DFT results

a 2-atom Mg cluster on bare Si(100), with buckled dimers (p(2×2)), lowest form found, unreacted with the surface by GGA-PBEsol (remark: the same calculation in r2SCAN+rVV10 missed its lab check) => energy per metal atom referenced to the bulk phase of the metal -0.11 eV, E_b/n relative to isolated gas-phase atoms (positive = bound) 1.83 eV